First-principles data

Crystal, Space group, Case, Theory, Remark, Conduction-band effective mass [m₀], observed
monoclinic LiAs3O8, C2/m, (001) in-plane biaxial strain of -3%, DFT-r2SCAN, -, 0.54, -
orthorhombic ordered PbS0.2Se0.8, Immm, -, MGGAC, doubtful, 0.18, -
orthorhombic C2Cl4N3P, Cmcm, -, HSE06+D3, doubtful, 4.68, -
tetragonal CdNa2GeS4, I-42m, -, DFT-r2SCAN, -, 0.27, -
monoclinic TiCaGe2O7, C2, -, DFT-r2SCAN, doubtful, 2.84, -
Bi2Se3, P31c, -, r²SCAN+rVV10, -, 0.25, "Bi2Se3 (trigonal, R-3m): electron mass = 0.15 m_e (density-of-states)"
monoclinic Sn3Rb2Te5, C2/m, -, DFT-HSE06, -, 0.25, -
hexagonal BiBaK, P-62m, -, DFT-HSE06, -, 0.11, -
tetragonal Hg2CdMgSe4, I-42m, -, DFT-PBEsol, doubtful: the gap is so narrow that the bands may be inverted, 0.03, -
triclinic Mo2TiHfO10, P-1, -, DFT-r2SCAN, -, 1.17, -
trigonal GaSc2F9, P-3m1, uniaxially strained by -2.4% along [0001], GLLB-SC, -, 1.04, -
AlSiO3, P-31m, +0.5% biaxial strain in the (0001) plane, DFT-PBEsol, -, 1.04, -
monoclinic C31H19N3, Cc, at 3 GPa, HSE06+D3(BJ), -, 3.88, -
tetragonal perovskite potassium metaniobate, -, sheared by +5.4% between the [110] and [001] axes, DFT-PBEsol, "doubtful: the cells may differ in a second way, such as a distortion that only some of them made, so their differences needn't come from the stated change", 0.51, -
monoclinic BiAlAg2O4, P2/m, -, DFT-r2SCAN, -, 0.67, -
tetragonal In2BeSiN4, I-42m, -, DFT-r2SCAN, -, 0.22, -
Li3SbS3, R-3, "+2% biaxial strain in the (0001) plane, other dimensions held", DFT (LDA), doubtful, 0.89, -
monoclinic C2H8FN4O4P, Cc, uniaxially strained by -2.4% along [001], rVV10, doubtful, 3.30, -
rhombohedral La2MgSiO6, R-3, -, DFT-r2SCAN, -, 0.86, -
trigonal InZnCsCl6, P312, -, DFT-PBEsol, -, 0.70, -
hexagonal WO3, P6/mmm, -, DFT-PBEsol, -, 0.24, "WO3 (P21/c): electron mass = 0.9 m_e (298 K, approximate value)"
SnO, Pmn21, +5.4% shear strain between [001] and [010], rev-vdW-DF2, doubtful: the differences between the cells may be largely numerical noise or rounding, 0.34, -
Pb7Se3Te4, R3m, -, DFT-PBEsol, doubtful, 0.12, -
tetragonal PbCa3Se4, I4/mmm, -, DFT-PBEsol, -, 0.15, -